Calculated properties

Al2InBP4 [R3m]; HSE06; computed minimum direct energy gap: 1.053 eV
AgCu [P3m1]; PBEsol; computed band gap: 0.0 eV
FeCo2Pd [C2/m]; PBEsol; total magnetic moment per atom: 1.6 Bohr magnetons per atom
SrGa2In2 [Imm2]; PBE; E_form: -0.3 eV per atom
ScBiO2Te [I4mm], -3% biaxial strain in the (110) plane, other dimensions held; PBEsol; ΔE vs. the undeformed cell: 22.95 meV/atom; half-trace of the in-plane stress tensor (compression negative): -7.128 GPa
VGaC2 [P3m1]; revPBE; computed band gap: 0.0 eV
Hf2BiLiO6 [P4/mmm], keeping the LiBiTi2O6 lattice; PBE; ⟨dNN⟩: 2.089 Å; average of the 6 shortest interatomic distances from the Hf site: 1.957 Å
TiSiO4 [I-4]; r2SCAN (remark: doubtful); conduction-band effective mass: 3.89 m0
CaB2SnO6 [R-3]; HSE06@PBE; computed minimum direct energy gap: 5.892 eV
TiZr2Ba3O9 [P4/mmm], -0.5% [110] uniaxial strain; r2SCAN; cell parameter a: 4.144 Å; lattice parameter c: 12.38 Å; theoretical density: 6.139 g/cm^3; ⟨dNN⟩: 2.207 Å; minimum first-shell distance around Ba: 2.843 Å; longest Ba–neighbour distance in the first coordination sphere: 2.976 Å
CdSe [P6_3mc]; PBE (remark: doubtful: it includes the strain energy of another functional's geometry); E_form: -0.6 eV per atom [experiment: CdSe (α (hexagonal), P63mc): formation enthalpy = -136 kJ/mol (298 K)]
GaInS2 [R3m], keeping the InGaSe2 lattice; PBE+D3(BJ) (remark: without LO-TO splitting); top zone-centre optical mode: 289 cm-1